Computed values

Formula & Symmetry & System & Functional & Remark & Result & experimental value \\
\hline
HfVSi & P4/nmm & - & SevenNet-0 (machine-learned potential) & - & bulk modulus B$_0$ 163 GPa & - \\
Mn$_2$P$_2$O$_7$ & P2$_1$/c & - & DFT (r2SCAN) & - & D$_{calc}$ 3.777 g/cc; average nearest-neighbor distance ⟨d$_{NN}$⟩ 1.635 angstrom; unit cell dimension a 4.541 angstrom; b 10.28 angstrom; c-axis lattice parameter 5.385 angstrom; lattice parameter β (conventional cell) 97.11 deg & Mn2P2O7 (C2/m): density 3.707 g/cm³ (298 K) \\
SbSe$_2$ & R$\bar{3}$m & - & r²SCAN+D3(BJ) & - & density of states within about 0.2 eV of the Fermi energy 0.618 states/eV per atom & - \\
Ir$_2$Co$_3$PtAl$_2$ & Pmmm & -0.5% biaxial strain parallel to (001) & DFT (PBEsol) & - & magnetization M 0.6 μB per atom & - \\
CoNi4 & I4/m & - & BEEF-vdW & - & magnetization M 0.8 μB per atom & - \\
TiV$_2$W & Immm & -2% biaxial strain parallel to (100) & hybrid DFT (HSE06) & - & density of states within about 0.2 eV of the Fermi energy 0.968 states/eV per atom; ⟨v$_F$⟩ 3.896 10⁵ m/s; energy relative to the unstrained structure 11.18 meV atom⁻¹; average in-plane normal stress (+ tensile, − compressive) -6.325 GPa & - \\
tetragonal UFe2Ge2 (uranium iron germanide) & I4/mmm, #139 & +2% uniaxial strain along [001] & DFT (LDA) & - & magnetization M 0.1 μB per atom & - \\
Cd$_2$SnS$_2$Te & P$\bar{3}$m1 & - & DFT (r2SCAN) & - & formation energy -0.5 eV atom⁻¹ & - \\
Pt$_5$Zn & P4/mmm & - & DFT (r2SCAN) & - & density of states within about 0.2 eV of the Fermi energy 1.175 states/eV per atom & - \\
Li$_2$Ba$_7$Sn$_2$P$_{12}$O$_{40}$ & P$\bar{1}$ & - & vdW-DF-cx & doubtful & hole conductivity effective mass (directional harmonic mean) 8.359 m₀ & - \\
C51H33Cl3O4S4 & P1 & - & DD-RSH-CAM & - & theoretical minimum direct band gap 4.978 eV & - \\
WNi$_3$ & P6$_3$/mmc & - & PET-OMat-S (machine-learned potential) & - & bulk modulus B$_0$ 242 GPa & - \\
LiPt$_3$ & Pm$\bar{3}$m & at the lattice parameters of ErPt$_3$ & hybrid DFT (HSE06) & - & theoretical band gap 0.0 eV & - \\
ordered Nb$_{0.5}$Ta$_{1.5}$C & C2/m & - & MACE-MPA-0 (machine-learned potential) & - & atomic volume 14 Å³ per atom & - \\
TiTaNbN$_3$ & P3m1 & - & LAK & - & formation energy -1.2 eV atom⁻¹ & - \\
MnAuZn6 & P4/mmm & spins ferromagnetic & vdW-DF-cx & - & theoretical band gap 0.0 eV & - \\
MnFe$_3$Si$_4$ & R3 & +1.6% biaxial strain parallel to (0001) & DFT (r2SCAN) & - & density of states within about 0.2 eV of the Fermi energy 0.588 states/eV per atom; DOS spin polarization near E$_F$ -77.06 %; maximum local spin moment 1.965 μ_B & - \\
NbIr$_2$ & P6/mmm & - & MACE-MPA-0 (machine-learned potential) & - & bulk modulus B$_0$ 281 GPa & - \\
FeRh4AuGa2 & P4/mmm & -1.5% biaxial strain in the (001) plane & DFT (r2SCAN) & - & density of states within about 0.2 eV of the Fermi energy 0.562 states/eV per atom; DOS spin polarization near E$_F$ -11.03 %; maximum local spin moment 3.354 μ_B; M$_{orb}$ for the most magnetic atomic species 0.057 μ_B & - \\
Mg$_2$FePtO$_6$ & R$\bar{3}$ & - & SevenNet-0 (machine-learned potential) & - & C$_{44}$ 56.62 GPa; polycrystalline Poisson's ratio ν (Hill average) 0.311; longitudinal wave velocity of the polycrystalline aggregate 6.078 km/s; polycrystalline shear wave velocity 3.181 km/s; Debye temperature from elastic constants 475.9 K & - \\
BaAu$_2$GeS$_2$Se$_2$ & P2$_1$2$_1$2 & at the lattice parameters of SrAu$_2$GeS$_2$Se$_2$ & hybrid DFT (HSE06) & - & theoretical minimum direct band gap 1.837 eV & - \\
Nb$_{10}$Ga$_7$ & P$\bar{3}$1m & - & PET-MAD-S 1.6 (machine-learned potential) & - & C$_{44}$ 64.42 GPa; polycrystalline Poisson's ratio ν (Hill average) 0.274; longitudinal wave velocity of the polycrystalline aggregate 5.534 km/s; polycrystalline shear wave velocity 3.088 km/s; Debye temperature from elastic constants 398.9 K & - \\
ordered Mo$_{0.5}$W$_{0.5}$Ir$_3$Ge$_4$ & R3 & - & MACE-MPA-0 (machine-learned potential) & without LO-TO splitting & highest optical phonon frequency at Γ 268 1/cm & - \\
Li$_5$HCl$_4$ & I4/mmm & uniaxially strained by +1% along [110] & HSE03 & - & theoretical band gap 5.6 eV & - \\
Zn$_4$MnSe$_4$Te & I$\bar{4}$ & - & DFT (PBEsol) & - & atomic volume 24 Å³ per atom & - \\
TiGa$_4$ & Im$\bar{3}$m & - & DFT (PBEsol) & - & D$_{calc}$ 5.252 g/cc; average nearest-neighbor distance ⟨d$_{NN}$⟩ 2.560 angstrom; unit cell dimension a 5.912 angstrom; mean distance d$_{avg}$ of the 8 nearest atoms from the Ti site 2.560 angstrom & - \\
ordered Hf$_{0.5}$Ti$_{0.5}$Zr$_2$Si$_2$ & P4/m & +1% biaxial strain parallel to (001) & DFT (r2SCAN) & - & strain component in the direction normal to (001) -0.835 % & - \\
Cu$_6$GaSb & Pmm2 & - & DFT (r2SCAN) & - & atomic volume 13 Å³ per atom & - \\
KSnP & P6$_3$mc & - & rSCAN & - & theoretical minimum direct band gap 1.180 eV & - \\
NaAg3HfTe4 & P-43m & - & hybrid DFT (HSE06) & - & theoretical minimum direct band gap 3.007 eV & - \\
Y$_2$H$_2$BrI$_3$ & P$\bar{3}$m1 & P$\bar{3}$m1 atomic arrangement with 5% mixed pairs & PET-OMAD-S (machine-learned potential) & doubtful: it includes the strain energy of another functional's geometry & formation energy -1.5 eV atom⁻¹ & - \\
ordered Ga$_{1.5}$Al$_{1.5}$P$_2$N & P3m1 & - & Hartree-Fock & - & theoretical band gap 6.4 eV & - \\